Computed values

* potassium sodium iodide K3Na2I5 (space group Immm): DFT-PBEsol formation energy -1.53 eV per atom